First-principles data

Q: What does r²SCAN give for the (20$\bar{1}$) Cr$_{2}$Y$_{2}$Si$_{2}$C surface (space group C2/m, #12) (outermost layer a half-occupied layer of C, subsurface Y)?
A: The work function is 3.04 eV.

Q: What does r²SCAN give for the (114) AlZn$_{3}$Pt$_{4}$ surface (space group I4/mmm, #139) (outermost layer AlZn3Pt4, subsurface AlZn3Pt4)?
A: The outer atoms move out from slab middle (Pt) is -0.11 Å, the outer atoms move out from slab middle (Zn) is 0.14 Å and the outer atoms move out from slab middle (Al) is 0.00 Å.

Task: estimate the r²SCAN+rVV10 with HSE06 band edges result for the $\mathrm{V_{S}}$ defect in TiSrBaS$_{4}$ (space group P2$_{1}$/m, #11) (site 2e at 0.92 0.25 0.64) (remark: further charges may be stable).
Answer: unpaired electrons (charge +2) 0.00, unpaired electrons (charge +1) 1 and unpaired electrons (charge 0) 0.00

Task: estimate the HSE06 result for the (201) SbAsTe$_{3}$ surface (space group C2/m, #12) (outermost layer Te, subsurface Te and As, from the bulk band edges).
Answer: electron affinity 4.38 eV

Q: What does r²SCAN give for the (112) surface of scheelite-type LuVO4 (space group I41/a) (ending in O over 2 O, from the bulk band edges)?
A: The electron affinity is 4.79 eV.

Q: What does r²SCAN+rVV10 give for the $\mathrm{V_{Pt}}^{×}$ defect in PtBa$_{2}$ (space group R$\bar{3}$m, #166) (Pt-rich)?
A: The unrelaxed formation energy is 1.88 eV.

Q: What does r²SCAN with HSE06 band edges give for the $\mathrm{Sb_{Ge}}$ defect in Al$_{4}$GeO$_{8}$ (space group C2/m, #12)?
A: The zero phonon line (hole capture at charge -1) is 4.63 eV, the relaxation energy (hole capture at charge -1) is 1.54 eV, the mean phonon energy (hole capture at charge -1) is 68 meV, the lower bound on the Huang Rhys factor (hole capture at charge -1) is 22.7, the classical barrier to nonradiative capture (hole capture at charge -1) is 1.55 eV and the emission peak if radiative (hole capture at charge -1) is 3.09 eV.

Q: What does r²SCAN with HSE06 band edges give for the $\mathrm{F_{O}}$ defect in alpha-Bi$_{2}$O$_{3}$ (space group P2$_{1}$/c, #14) (site 4e at 0.28 0.2 0.21)?
A: The transition level above valence band (+1/-1) is 2.79 eV and the transition level below conduction band (+1/-1) is 0.58 eV.

Task: estimate the r²SCAN with HSE06 band edges result for the $\mathrm{K_{Ba}}$ defect in ScBa$_{2}$O$_{3}$F (space group I4mm, #107) (site 2a at 0 0 0, in the growth that favours it most) (remark: further charges may be stable).
Answer: formation energy with Fermi level at valence band top (charge 0) 1.27 eV and formation energy with Fermi level at valence band top (charge -1) 1.94 eV

Task: estimate the r²SCAN with HSE06 band edges result for the $\mathrm{O_{i}}$ defect in orthorhombic YLaO$_{3}$ (remark: further charges may be stable).
Answer: zero phonon line (electron capture at charge 0) 3.88 eV and relaxation energy (electron capture at charge 0) 3.41 eV

Q: What does r²SCAN give for the (0001) surface of hexagonal Gd2O3 (space group P-3m1) (ending in O over Gd, from the bulk band edges)?
A: The ionization potential is 6.24 eV.

Q: What does r²SCAN with HSE06 band edges give for the $\mathrm{H_{i}}$ defect in HfMgN$_{2}$ (space group I4$_{1}$/amd, #141)?
A: The transition level above valence band (+1/0) is 1.78 eV and the transition level below conduction band (+1/0) is 0.00 eV.

Q: What does r²SCAN+rVV10 give for the (112) ZnAg$_{2}$GeTe$_{4}$ surface (space group I$\bar{4}$, #82) (outermost layer a half-occupied layer of Te, subsurface Ag$_{2}$ZnGe, from the bulk band edges)?
A: The ionization potential is 5.82 eV.

Task: estimate the r²SCAN with HSE06 band edges result for the $\mathrm{Ni_{Li}}$ defect in GaLiK$_{2}$F$_{6}$ (space group Fm$\bar{3}$m, #225) (remark: further charges may be stable).
Answer: unpaired electrons (charge +3) 0.00, unpaired electrons (charge +2) 1, unpaired electrons (charge +1) 2, unpaired electrons (charge 0) 1 and unpaired electrons (charge -1) 0.00

Task: estimate the r²SCAN result for the ($\mathrm{Sc_{Al}}$ + $\mathrm{V_{Al}}$) complex in wurtzite AlN (remark: Sc_Al–v_Al can rearrange into a lower defect).
Answer: transition level above valence band (+1/0) 0.26 eV, transition level above valence band (0/-1) 1.29 eV, transition level above valence band (-1/-2) 1.96 eV and transition level above valence band (-2/-3) 2.27 eV

Task: estimate the HSE06 result for a randomly mixed alloy of Cd$_{x}$Zn$_{1-x}$S (x = 0.5) (space group P6$_{3}$mc, #186).
Answer: calculated band gap with spin-orbit coupling 2.68 eV and calculated gap bowing 0.68 eV

Task: estimate the r²SCAN result for the (100) Ta$_{5}$Ba$_{3}$O$_{15}$ surface (space group P4/mbm, #127) (outermost layer O (out of TaO$_{2}$), subsurface TaO (out of TaO$_{2}$) and Ba).
Answer: work function 2.74 eV

Task: estimate the r²SCAN result for the (110) Ga$_{2}$Nb$_{3}$ surface (space group P4/mbm, #127) (outermost layer a half-occupied layer of Nb$_{2}$Ga$_{2}$, subsurface Ga).
Answer: outer atoms move out from slab middle (Nb) -0.41 Å and outer atoms move out from slab middle (Ga) -0.10 Å

Q: What does r²SCAN give for the (001) surface of SrPdPt (space group Imma) (ending in half a plane of Sr over 2 Pt)?
A: The work function is 3.01 eV.

Task: estimate the r²SCAN result for a neutral Ti vacancy in SrTiO3 (space group P4mm) (Ti-rich).
Answer: unrelaxed formation energy 17.66 eV and change of net moment 2 μB

Task: estimate the r²SCAN+rVV10 result for a random alloy of Hg0.758Pb0.242Te (space group F-43m) (remark: The cell didn't keep the structure that is given, since its atoms moved up to 2.1 Å from their sites, the atoms of one kind of site moved 0.51 Å together and it was strained by 8%, so its values are those of a distorted form; The semilocal gap was 0.20 eV narrower at other k-points than at the end members' valleys, so the gap is too wide by about that).
Answer: volume 34.6 Å³/atom

Q: What does r²SCAN+rVV10 give for LiBNH5 (space group Pbca)?
A: The calculated layer band gap is 4.47 eV and the calculated layer least direct gap is 4.94 eV.

Q: What does r²SCAN give for the (001) Cr$_{2}$CeSi$_{2}$C surface (space group P4/mmm, #123) (outermost layer Si, subsurface Cr$_{2}$C)?
A: The work function is 4.66 eV.

Task: estimate the r²SCAN result for the $\mathrm{V_{Ni}}^{×}$ defect in Ni$_{3}$La (space group R$\bar{3}$m, #166) (site 6c at 0 0 0.33, Ni-rich).
Answer: formation energy 0.74 eV